[PBEsol] Hf₂ZrPd₃Zn₆ intermetallic (Imm2): lowest optical phonon at the zone centre (negative if imaginary) = 20.90 cm⁻¹
[r²SCAN] YCu₃Al₂ intermetallic (P6/mmm): lattice constant a = 5.248 Å, lattice constant c = 3.951 Å, density = 5.877 g/cm³, mean distance to the nearest neighbour = 2.580 Å
[rev-vdW-DF2] antimony sulfochloride (P3m1): formation energy = -0.63 eV/atom
[PBEsol] YTeCl (P4/nmm): volume = 24.4 Å³/atom
[r²SCAN] Sb₂Te₅ (Fdd2): volume = 45.1 Å³/atom
[PBEsol] CuAuSn intermetallic (I4/mmm), +1% biaxial strain in the (001) plane: density of states within about 0.2 eV of the Fermi level = 0.296 states/eV per atom, energy relative to the unstrained cell = 1.221 meV/atom, mean in-plane stress, positive in tension = 0.979 GPa
[r²SCAN] Cs₆B₂AsP₃ (P1) (remark: doubtful: two programs disagree under PBEsol): mean electron effective mass = 0.64 m_e
[rSCAN] AuAgZn₂ intermetallic (Fm3̄m): formation energy = -0.15 eV/atom
[SG4] B2 CoGa (Pm3̄m), at 9 GPa: density of states within about 0.2 eV of the Fermi level = 0.659 states/eV per atom, mean Fermi velocity = 2.750 10⁵ m/s
[PET-OMat-S (machine-learned potential)] PdV intermetallic (Pm3̄m) (remark: without LO-TO splitting): highest zone-center phonon frequency = 148 cm-1
[r²SCAN] yttrium gallium oxide Y₃GaO₆ (R3): density = 5.475 g/cm³, mean distance to the nearest neighbour = 2.091 Å, lattice constant a = 5.594 Å, lattice constant c = 14.52 Å, mean distance from Ga to its 6 nearest neighbours = 2.044 Å, mean distance from Y to its 6 nearest neighbours = 2.287 Å
[PBEsol] GaGeP (P3m1): hole mass (harmonic mean over directions) = 0.126 m_e, shear modulus (Hill average) = 51.50 GPa, Young's modulus (Hill average) = 126.5 GPa, elastic constant C11 = 153.7 GPa, elastic constant C12 = 43.49 GPa
[r²SCAN+rVV10] Ti₃Bi₂ intermetallic (R3̄m): density of states within about 0.2 eV of the Fermi level = 0.662 states/eV per atom
[optB88-vdW] LiHg₂BSe₄ (I4̄): volume = 23.9 Å³/atom
[r²SCAN+rVV10] Ge₂PtSe₂S₄ (Cm): mean electron effective mass = 0.46 m_e
[HSE06] Mg₂Pd₂Al intermetallic (Immm): density of states within about 0.2 eV of the Fermi level = 0.333 states/eV per atom